Simulation summary

HSE06 ΔSCF on r²SCAN+rVV10 geometries gives a surface Zn atom (bonded to 3 O, and to O of the adsorbate; 1.7 Å below the adsorbate-free surface's top heavy atom) beside intact adsorbed RuO4 on pristine am-InGaZnO₄ surface (adsorbate coverage of 0.86 per nm²) (remark: its lab check passed, but had no case like this; one small patch, and a learned potential made the glass; its calibration, in a metal, may not carry over) a BE(Zn 2p3/2) relative to E_vac of the surface prior to adsorption (single-line experimental calibration) of 1027.93 eV.
r²SCAN ΔSCF on r²SCAN+rVV10 geometries gives a surface Zn atom (bonded to 3 O, and to N of the adsorbate; 1.1 Å below the adsorbate-free surface's top heavy atom) beside the adsorbed product of the step OH* + aniline → NHPh* + H2O on hydroxylated wurtzite ZnO(0001) (5.6 bridging OH/nm²) (adsorbate coverage of 0.92 per nm²) (remark: the slab has an unscreened polarization field; the slab's own field lowers the top's lines by roughly 0.2 eV against the substrate's; its calibration, in a metal, may not carry over; the product may have lower forms) a BE(Zn 2p3/2) relative to E_vac of the surface prior to adsorption (single-line experimental calibration) of 1024.24 eV.